DFT results

crystal  symmetry  system  functional  static ω$_{min}$ in the supercell (SCPH, 300 K, r2SCAN+U-corrected MLIP) [1/cm]  static frequency ω of the lowest-lying zone-boundary phonon that doubles the unit cell, calculated by SCPH at 300 K with a potential corrected to the r2SCAN+U level [1/cm]  static phonon frequency ω of the lowest-lying optical Γ mode at 300 K via SCPH with an r2SCAN+U-corrected ML force field [1/cm]  SCPH anharmonicity parameter σ at T = 300 K with an r2SCAN+U-corrected interatomic potential  SCPH crystal volume at T = 300 K (r2SCAN+U-corrected ML potential) [Å3/atom]  F$_{vib}$ at 300 K (SCPH, r2SCAN+U-corrected MLIP) [meV per atom]
KNaNiF$_6$  F$\bar{4}$3m  temperature: 300  self-consistent phonons (a learned potential corrected by r²SCAN+U, on DFT's structure as the potential relaxed it when warm)  28  28  29  0.29  13.85  5.6